Simulation summary

At the GGA-PBEsol level, Pt7Ge (Fm-3m, no. 225) (+2% strain applied along the [110] axis) shows an atomic volume of 15 Å³/atom.
At the r²SCAN level, Pt4NiCu5 (P4/mmm) (-1% biaxial strain in the (001) plane) shows an atomic volume of 13 Å³/atom.